Simulation summary

| Compound | Theory | Remark | Exchange rate per path for step descent at 25 °C [s⁻¹] | Exchange rate per path for step descent at 100 °C [s⁻¹] | Exchange rate per path for step descent at 250 °C [s⁻¹] | Exchange rate per path for step descent at 400 °C [s⁻¹] |
|---|---|---|---|---|---|---|
| a single Zr adatom at a close-packed step of Ag(100) | transition-state theory on PBEsol with r2SCAN+rVV10's prefactor | the same calculation in r2SCAN+rVV10 missed its lab check on barriers; the adatom is metastable, as it's lower once it enters or rearranges the surface; functionals disagree on its spin; the prefactor is assumed, and may be tenfold off | 1.4e+09 | 6.4e+09 | 3.7e+10 | 9.7e+10 |
| one adsorbed manganese atom at a step with a triangular microfacet (B type) on the (0001) surface of hafnium | transition-state theory on RPBE with PBEsol's prefactor | the same calculation in r2SCAN+rVV10 missed its lab check on barriers; functionals disagree on its spin; the prefactor is assumed, and may be tenfold off | 290 | 27000 | 4.6e+06 | 8.1e+07 |
| a single Al adatom at a B step (with a triangular microfacet) of Re(0001) | transition-state theory on r2SCAN+rVV10 | this method missed its lab check on barriers; the prefactor is assumed, and may be tenfold off | 0.0025 | 2.8 | 8400 | 720000 |
| isolated Nb adatom on Pd(111) at an A step (square microfacet) | transition-state theory on PBEsol | the same calculation in r2SCAN+rVV10 missed its lab check on barriers; the adatom is metastable, as it's lower once it enters or rearranges the surface; the prefactor is assumed, and may be tenfold off | 1.5e+08 | 1.2e+09 | 1.2e+10 | 4.4e+10 |
| single W atom adsorbed at a close-packed step of Ta(110) | transition-state theory on PBEsol | the same calculation in r2SCAN+rVV10 missed its lab check on barriers; the prefactor is assumed, and may be tenfold off | 2e+07 | 2e+08 | 2.8e+09 | 1.2e+10 |